Simulation summary

Q: What does transition-state theory on HSE06-D3(BJ)//r²SCAN+rVV10 give for bis(ethylcyclopentadienyl)ruthenium adsorbed on a full inhibitor layer of dichlorodimethylsilane (bound by SiMe2Cl2 + H* → SiC2H6Cl* + HCl; 2.8 per nm²) on amorphous SiO2 with 4.1 OH per nm² (1.45 nm² cell) (remark: not checked against measurements; one patch of a glass that a learned potential made; the slab has a lower form; with estimated vibrations)?
A: The log10 of the molecular desorption rate constant in s⁻¹ at 150 °C is 11.4 and the log10 of the molecular desorption rate constant in s⁻¹ at 250 °C is 12.8.

Q: What does transition-state theory on optB88-vdW//r²SCAN+rVV10 give for tricarbonyl(2,3-dimethylbutadiene)ruthenium adsorbed on a full inhibitor layer of (dimethylamino)trimethylsilane (bound by SiMe3(NMe2) → SiC5H14N* + ½ H2; 1.9 per nm²) on bare Ru(0001) (1.57 nm² cell) (remark: not checked against measurements; it binds more strongly between the inhibitors; with estimated vibrations)?
A: The log10 of the molecular desorption rate constant in s⁻¹ at 150 °C is 11.9.